Calculated properties

Na2HPS4 in Cm by r2SCAN => harmonic mean of the directional hole effective masses 1.540 m_e, highest phonon frequency at q = 0 for the cell used in the calculation 2491 cm⁻¹